Computed values

crystal, symmetry, system, functional, remark, isotropic hyperfine parameter a for ²⁷Al [MHz], axial part b of the aluminum-27 hyperfine interaction (A∥ = A_iso + 2b) [MHz]
wurtzite aluminum nitride, #186, "Ti–Li defect pair (Ti_{Al}–Li_{Al}), charge 0, spin 1/2, about Cs symmetry, nucleus: Al with 4 N at 1.87 to 1.90 Å, 1.89 Å from the atom with the most spin", DD-PBE0 on HSE06 geometries, the isotropic part lacks core polarization, -27.0, 1.16
alpha-alumina, -, "Y–Ge defect pair (Y_{Al}–Ge_{Al}), charge 0, spin 1/2, about C3 symmetry, nucleus: Al with 6 O at 1.83 to 2.00 Å, 3.6 Å from the atom with the most spin, mean of 3 alike", DD-PBE0 on HSE06 geometries, this charge is never the stable one; the isotropic part lacks core polarization, 7.17, 0.72